DFT results

As₄Au₂Ba₂SrZn₂ [C2/m, no. 12] by PET-MAD-S 1.6+D3(BJ) (machine-learned potential) => bulk modulus 58 GPa
ordered Mg₀.₈Zn₀.₂In [P1̄, no. 2] by r²SCAN-L (remark: doubtful) => density of states within about 0.2 eV of the Fermi energy 0.366 states/eV per atom
Hf₂InC (hafnium indium carbide) [R3m, no. 160], (112̄0) facet, 6.6 Å slab by r²SCAN+SOC => density of states within about 0.2 eV of the Fermi energy 0.722 states/eV per atom
La₂W₃O₁₂ (lanthanum(III) tungstate) [C2/c, no. 15], Pt_W (4-fold site), 1 of 6 replaced by DD-PBE0 => calculated width of the largest electronic gap close to EF 2.888 eV, calculated energy gap between occupied and unoccupied states 2.888 eV
CuMgZr₄ (101) [P4/mmm, no. 123], 12.1 Å slab by HISS => density of states within about 0.2 eV of the Fermi energy 0.610 states/eV per atom
MoNb₂Si₂ [P4/mbm, no. 127], W_Mo, 1 of 6 replaced by AM05 => density of states within about 0.4 eV of the Fermi energy 0.635 states/eV per atom
BaIr [P63/mmc], neutral Ir vacancy, 32-atom cell, Ba-rich by HSE06 (remark: doubtful: it includes the strain energy of another functional's geometry) => formation enthalpy 1.5 eV
CIn₂Y₆ (111) [Fm3̄m, no. 225], 5.6 Å slab by MACE-MPA-0 (machine-learned potential) => surface energy 0.8 J m⁻²
ordered K₀.₅Na₀.₅TlBr₂ [P2/m, no. 10], Pb_Tl (site 1 of 2), 1 of 8 replaced by PET-OMat-S (machine-learned potential) => substitution energy 1.2 eV
VCoPtPd [I-4m2], (100) surface, 3.7 Å film by PBEsol+SOC => E_vac − EF 5.1 eV
CuMn₄Ti₅ [P4/mmm, no. 123] by SOGGA (remark: doubtful: it includes the strain energy of another functional's geometry) => formation energy from the elements -0.2 eV atom⁻¹
NiAs-type CoSb [P63/mmc], (11-20) surface, 7.6 Å film by r2SCAN => density of states within about 0.4 eV of the Fermi energy 1.132 states/eV per atom